Computed values

Compound  Symmetry  Method  Theoretical min. direct gap (incl. SOC) [eV]  experiment
monoclinic Sr$_2$PbHfO$_6$  #14  DFT-r2SCAN  3.14  -
triclinic C$_{14}$H$_{12}$ClIN$_2$O$_4$  #2  r2SCAN+rVV10  3.86  -
tetragonal BaPb$_3$Br$_4$F$_4$  #99  DFT-r2SCAN  2.97  -
monoclinic Ba$_2$LaBiO$_6$  #14  DFT-r2SCAN  2.78  Ba2LaBiO6 (monoclinic double perovskite, C2/m): optical gap = 1.77 eV (powder, diffuse reflectance)
cubic TiAuIn  #216  DFT-r2SCAN  0.86  -
monoclinic CsMgBiPo$_3$  #11  r2SCAN+rVV10  0.22  -
orthorhombic YCuSnSe$_3$  #63  DFT-r2SCAN  1.48  -
TlAgF4  Cmmm  DFT-r2SCAN  0.20  -